First-principles data

4H-silicon carbide (P63mc), C-C pair (C_i–C_i), in its lowest form at each charge by HSE (remark: not checked against measurements) => (2+/1+) CTL above the VBM 0.29 eV, d(ET − EV)/dp, +2/+1 level 5 meV/GPa, d[EC − ε(+2/+1)]/dP -3 meV/GPa
a single Fe adatom on monolayer MoSe2 by transition-state theory on rev-vdW-DF2 with r2SCAN+rVV10's prefactor (remark: the same calculation in r2SCAN+rVV10 missed its lab check on barriers; the program warned about an electronic state; assumes that the spin changes freely along the path) => site-to-site jump frequency per path along the easiest direction at 25 °C 0.032 s⁻¹, site-to-site jump frequency per path along the easiest direction at 100 °C 29 s⁻¹, site-to-site jump frequency per path along the easiest direction at 250 °C 71000 s⁻¹, site-to-site jump frequency per path along the easiest direction at 400 °C 5.3e+06 s⁻¹
amorphous Ga2O3, Ga atom (with a share of the trapped electrons; neighbours O at 1.89, 1.92 and 1.98 Å; nearest metal Ga at 2.50 Å; 4.75 Å from the defect) at interstitial H (charge -1; as a hydroxyl; nearest metals Ga at 2.4 Å, Ga at 2.4 Å, Ga at 2.9 Å, Ga at 3.3 Å and Ga at 3.4 Å) by HSE06 on r2SCAN geometries (remark: such values missed their lab check; a learned potential made the glass; metals trap two of the electrons; includes a lasting rearrangement of the glass) => ⁷¹Ga quadrupole coupling constant (C_Q) -34.3 MHz, ηQ 0.41
a-InGaZnO (In:Ga:Zn = 2:3:1), Ga atom (bonded to 4 O; 3.75 Å from the defect) at interstitial H (charge -1; as H on metal; nearest metals In at 1.9 Å, In at 1.9 Å, In at 2.8 Å, Ga at 3.0 Å and Ga at 3.1 Å) by LAK on r2SCAN geometries (remark: such values missed their lab check; a learned potential made the glass; usually not the lowest form at this charge; includes a lasting rearrangement of the glass) => ⁷¹Ga quadrupole coupling constant (C_Q) 11.2 MHz
H-decorated V_N near the interface between Si3N4 and the polar Al0.25Ga0.75N surfaces, 1.2 Å into the amorphous Si3N4 from interface 1, the metal face, (0001), of Al0.25Ga0.75N against Si3N4 by r²SCAN (remark: one site in one model; the passivant doesn't stay bonded at the defect; its depth differs with its charge; not checked against measurements) => energy gain on capture of a free H atom (positive if bound) without change of the charge state +3 3.06 eV, energy gain on capture of a free H atom (positive if bound) without change of the charge state +2 3.85 eV, binding energy relative to an isolated H atom (positive if bound) with the Fermi level at the valence band maximum of Al0.25Ga0.75N 3.21 eV, H removal energy referenced to the free atom at EF = (Ec + Ev)/2 of Al0.25Ga0.75N (positive if bound) 2.55 eV
intermediate of the gas-phase reaction Hf(MeCp)2(CH3)2 + HOSiH2OSiH2OH → Hf(OSiH2OSiH2OH)(MeCp)2(CH3) + CH4, singlet, whose only reacting bonds are the old H-O and the new H-C; path: direct proton transfer from the second OH; second reactant: a molecular model of a pair of neighbouring silanols; surface modeled: silica by ωB97X-D3(BJ) => d(Hf–C) for the bond broken by the reaction 4.32 Å, MBO(Hf–C) for the bond broken during the reaction 0.03, H-O distance (shorter bond that the reaction breaks) 0.97 Å, H-O Mayer bond order (shorter bond that the reaction breaks) 0.89, H-O distance (longer bond that the reaction breaks) 2.72 Å, H-O Mayer bond order (longer bond that the reaction breaks) 0.00
gaseous TaCl4(NiPr2)⁻, doublet, anion of: tetrachloro(diisopropylamido)tantalum by ωB97X-D3(BJ) => minimum center–ligand bond length r(Ta–Cl) 2.356 Å, maximum centre-to-ligand Ta–Cl distance 2.445 Å, Ta–N interatomic distance 1.934 Å, smallest Cl–Ta–Cl bond angle 87 deg, max. bond angle Cl-Ta-Cl 172 deg, min ∠Cl-Ta-N 94 deg
Si2N2O (Cmc21), Mn on Si's site, charge -1, spin 2, about C1 symmetry by HSE => total spin-up minus spin-down population of the Mn atoms 3.68 electrons, total spin-up minus spin-down population of the N atoms 0.15 electrons, total spin-up minus spin-down population of the O atoms 0.09 electrons, total spin-up minus spin-down population of the Si atoms 0.07 electrons